[DFT-HSE06] orthorhombic TaW₅As₆ in #38 (remark: doubtful: it includes the strain energy of another functional's geometry): enthalpy of mixing ΔH_mix from the Cmcm end members WAs and TaAs = 11.54 meV per atom